{"compound": "Ag2Cu3Ni", "space_group": "P-3m1, #164", "system": "+1% uniaxial deformation along [0001]", "method": "LDA", "calculated band gap [eV]": 0.00}
{"compound": "Zn7Se6Te", "space_group": "Imm2", "method": "HSE06", "calculated band gap [eV]": 1.86}
{"compound": "ordered KI1.5Cl0.5", "space_group": "P-1, #2", "method": "DD-r2SCANH", "calculated band gap [eV]": 3.32}
{"compound": "ZrBaN2O8", "space_group": "P-3m1, #164", "method": "PBEsol0", "calculated band gap [eV]": 5.54}
{"compound": "AgLiIn2Se4", "space_group": "I-4", "method": "HSE06", "calculated band gap [eV]": 1.78}
{"compound": "Ba2BiSbO6", "space_group": "R-3", "method": "LDA", "calculated band gap [eV]": 1.92}
{"compound": "Mg4CdS2Te3", "space_group": "Cm, #8", "method": "SOGGA", "calculated band gap [eV]": 1.51}
{"compound": "GaInSc2N4", "space_group": "P3m1, #156", "method": "r2SCAN", "calculated band gap [eV]": 1.74}
{"compound": "YK2O6I", "space_group": "Fm-3m, #225", "system": "ε_biax = +2% in the (001) plane", "method": "HSE06", "calculated band gap [eV]": 4.12}
{"compound": "Ca2CdO3", "space_group": "P-3m1", "method": "HSE06", "calculated band gap [eV]": 3.86}
{"compound": "HfAlNaO4", "space_group": "I-4, #82", "system": "with the lattice vectors of NaAlVO4", "method": "r2SCAN", "calculated band gap [eV]": 5.06}
{"compound": "In3Al2As5", "space_group": "I-4m2", "system": "on the lattice of In3Al2P5", "method": "HSE06", "calculated band gap [eV]": 1.66}